Simulation summary

Formula & Case & Method & Remark & Result \\
\hline
SiCl$_{2}$I$_{2}$ adsorbed on the (110) facet of Mo$_{3}$Si with Si as the terminating layer & - & optB88-vdW//rev-vdW-DF2 & the same calculation in rev-vdW-DF2 missed its lab check & ΔE$_{ads}$ (negative for stable adsorption) -2.16 eV; E$_{f}$ (vs. HCl(g), SiH$_{4}$(g), HI(g), H$_{2}$(g)) -5.11 eV \\
imidazole adsorbed on TiN(111), with a full layer of NH in the places of the next N & coverage 1.08 per nm², intact & vdW-DF2 & not checked against measurements; an idealized termination & binding energy to the surface (negative if bound) -0.38 eV \\